bare (0001) face of ruthenium, (dimethylamino)dimethyl(3,3,3-trifluoropropyl)silane adsorbed, 1.01 nm² cell, gas at 10 Pa
functional: transition-state theory on r2SCAN+rVV10
lg θeq for molecular adsorption at 250 °C, with no reactions considered: -0.4

the sublimation 1/4 Nb4F20(s) → NbF5(g), molecular crystal, space group C2/m, 1 formula unit per primitive cell
functional: r2SCAN+rVV10//rev-vdW-DF2
remark: the same calculation in rev-vdW-DF2 missed its lab check on differences between like compounds
electronic energy change on sublimation (no vibrational terms): 110.3 kJ/mol
ΔH_subl at T = 298 K: 105.7 kJ/mol

amorphous In-Ga mixed oxide with a molar In-to-Ga ratio of 2:1, O atom (bonded to 4 In; 3.44 Å from the defect) at an O vacancy holding one H (charge +1; as H on metal; the missing O was bonded to 2 In and 1 Ga; nearest metals In at 2.0 Å, In at 2.1 Å, Ga at 2.8 Å, In at 3.1 Å and Ga at 3.2 Å)
functional: LAK on r2SCAN geometries
remark: such values missed their lab check; a learned potential made the glass; includes a lasting rearrangement of the glass
electric quadrupole coupling constant C_Q of the O-17 nucleus: 2.52 MHz

atomic I adsorbed on Mo/N-terminated β-Mo2N(001)
functional: rev-vdW-DF2
ΔZPVE on adsorption: 0.01 eV
Bader net charge Q_ads: -0.41 e
Δφ on adsorption at 1.08 nm² per adsorbate: 0.02 eV
maximum harmonic vibrational wavenumber of the adsorbate: 102 1/cm